DFT results

Crystal & Symmetry & System & Method & Remark & Calculated energy band gap [eV] \\
\hline
Si2H4O2SSe & Pc & at 3 GPa & GLLB-SC & - & 5.17 \\
HfFeAl5 & P4/mmm & -1.2% biaxial strain in the (110) plane & HSE06 & - & 0.00 \\
CFN & I4mm & - & HSE06+D3 & - & 7.60 \\
In2VF6 & C2/m & spins alternating (110) planes & BEEF-vdW & doubtful: the gap is so narrow that the bands may be crossed or inverted & 0.05 \\
NbPb2S5Se & P3m1 & - & r²SCAN+rVV10 & - & 0.00 \\
Ca2MnI6 & P-31m & at 0.5 GPa & r²SCAN+rVV10 & - & 2.77 \\
Cr2Ir & Cmcm & +3% biaxial strain in the (001) plane, other dimensions held & mBEEF & - & 0.00 \\
Cu2CdIn2Se5 & Cm & - & PBE0 & - & 1.24 \\